Simulation summary

Formula & Case & Functional & Remark & Result \\
\hline
amorphous In-Ga-Zn oxide (In:Ga:Zn = 2:1:1) & O atom (bonded to 2 In and 2 Zn; 3.43 Å from the defect) at interstitial H (charge -1; as a hydroxyl; nearest metals Ga at 2.3 Å, Zn at 2.5 Å, In at 2.7 Å, In at 2.8 Å and Zn at 2.8 Å) & LAK on r²SCAN geometries & such values missed their lab check; a learned potential made the glass; it may ionize in a larger cell; metals trap two of the electrons, and in HSE06 such forms are almost never as stable as charge +1; includes a lasting rearrangement of the glass & quadrupole coupling C_Q of ¹⁷O -3.08 MHz \\
amorphous Ga2O3 & O atom (bonded to 3 Ga at 1.82 to 1.91 Å) (the higher in coupling of 2 such), melt-quench model no. 2, without defects & r2SCAN & such values missed their lab check; a learned potential made the glass & quadrupole coupling C_Q of ¹⁷O 5.13 MHz; field-gradient asymmetry η 0.71 \\